Calculated properties

formula & system & theory & single-atom (Einstein) wavenumber (stiffest axis, with all other atoms held) [cm-1] & single-atom (Einstein) wavenumber (middle axis, with all other atoms held) [cm-1] & single-atom (Einstein) wavenumber (softest axis, with all other atoms held) [cm-1] \\
\hline
alpha-quartz GeO2 & nearest-neighbor N_O–H_i pair, charge 0, C1 symmetry, atom: the defect's H, with 1 N as neighbours & DFT (r2SCAN) & 3306 & 1166 & 571 \\